DFT results

Zn₂Hg₂SeTe₃ in Pmm2, No. 25 by SevenNet-0 (machine-learned potential) -> formation energy from the elements -0.35 eV/atom